crystal	symmetry	case	method	remark	result
CrNbSe₄	Pmn2₁	two-dimensional structure, 1 ML	rev-vdW-DF2	-	work function 5.31 eV
CeSn₃	-	(111)-oriented film, roughly 8 Å in thickness, outermost Ce sites occupied by La	PBE	-	spin polarisation near the Fermi level 45.68 %; largest spin moment on one atom 0.820 μB
W₂MoGeSi₅(010)	Cm	6.8-Å-thick slab	PET-MAD-S 1.6 (machine-learned potential)	-	surface energy 2.10 J/m2
zinc-blende GaN(110)	F4̄3m	6.4-Å-thick slab	r2SCAN	doubtful: it includes the strain energy of another functional's geometry	surface energy 1.95 J/m2
Ca₂Al₃As₃	P4mm	neutral vacant Al site (10-fold site), supercell of 32 atoms	PBEsol	-	mean outward shift of the defect site's first shell of neighbours 0.053 Å; largest shift of a host atom 0.498 Å
TiTaCN	R3m	(11-20) surface, 9.2 Å film	PBEsol	-	mean distance to the nearest neighbour 2.085 Å; distance between the film's outermost nuclei 7.744 Å; shortest distance between two atoms 1.995 Å
delta-WN	-	-	LDA+SOC	-	density of states within about 0.2 eV of the Fermi level 0.523 states/eV per atom; mean Fermi velocity 6.657 10⁵ m/s
Mo₄S₃Se₅	P3m1	neutral vacant S site (site 1 of 3), supercell size: 36 atoms, reference: pure elements	rev-vdW-DF2	-	defect formation energy 3.39 eV
rock-salt MnO(110)	Fm3̄m	6.3-Å-thick slab	PBE	not the ground state	net moment 2.43 μB/atom
δ3-MoN	-	neutral C in an interstitial position, supercell of 32 atoms	PBE	-	density of states within about 0.4 eV of the Fermi level 0.424 states/eV per atom
delta-AuSn(112̄0)	P6₃/mmc	4.3-Å-thick slab	LDA	-	surface energy 0.76 J/m2
PbSnSSe	R3m	(11-20) surface, 4.2 Å film	vdW-DF-cx	doubtful: it includes the strain energy of another functional's geometry	surface energy 0.39 J/m2